| Crystal | Symmetry | System | Functional | Result | measured |
|---|---|---|---|---|---|
| Na2Tl5In | I4/mmm | - | r²SCAN | density 8.92 g/cc; E_hull (compound itself excluded from the hull) 13 meV atom⁻¹; cohesive energy 1.97 eV atom⁻¹; D(EF) 0.48 per eV per atom | - |
| As2O5 | C2/c | - | r²SCAN | density 4.75 g/cc; E_hull (compound itself excluded from the hull) 31 meV atom⁻¹; cohesive energy 4.03 eV atom⁻¹ | As2O5 (P212121): cohesive energy 4.0329 eV per atom (0 K); As2O5 (amorphous): density 4.32 g/cm³ (298 K) |
| BeLiF3 | C2221 | - | GGA-PBE | density 2.06 g/cc; E_hull (compound itself excluded from the hull) 27 meV atom⁻¹; cohesive energy 4.90 eV atom⁻¹ | - |
| MnF2 | P-3m1 | - | r2SCAN+U | density 3.95 g/cc; E_hull (compound itself excluded from the hull) 56 meV atom⁻¹ | MnF2 (P42/mnm): density 3.891 g/cm³ (298 K) |
| ZrSc2YN4 | I4/mmm | - | r²SCAN | density 5.48 g/cc; cohesive energy 6.68 eV atom⁻¹; D(EF) 0.16 per eV per atom | - |
| Mn4SrO8 | I4/m | - | r2SCAN+U | density 5.20 g/cc; E_hull (compound itself excluded from the hull) 53 meV atom⁻¹; D(EF) 0.17 per eV per atom | - |
| BaSe2 | C2/c | - | r2SCAN+rVV10 | density 4.96 g/cc; E_hull (compound itself excluded from the hull) 11 meV atom⁻¹; cohesive energy 4.18 eV atom⁻¹ | density 4.94 g/cm³ (ThC2 type, X-ray diffraction) |
| Al3Ni3Si4 | Im-3m | - | r²SCAN | density 4.61 g/cc; cohesive energy 4.68 eV atom⁻¹; D(EF) 0.15 per eV per atom | - |
| CaO4H4(O2) | P-1 | no spin | r²SCAN | density 1.91 g/cc; cohesive energy 3.52 eV atom⁻¹ | CaO4H4(O2) (α, monoclinic): density 2.553 g/cm³ (X-ray density) |
| NiMg2La | Cmcm | - | GGA-PBE | density 4.54 g/cc; E_hull (compound itself excluded from the hull) -27 meV atom⁻¹; cohesive energy 3.24 eV atom⁻¹; D(EF) 0.65 per eV per atom | - |
| cubic BiNa3 | - | - | r²SCAN | density 4.20 g/cc; E_hull (compound itself excluded from the hull) 18 meV atom⁻¹; cohesive energy 1.87 eV atom⁻¹ | BiNa3 (hexagonal, P63/mmc): density 3.7 g/cm³ (calculated density) |
| fergusonite NbLuO4 | C2/c | - | GGA-PBEsol | density 7.86 g/cc | - |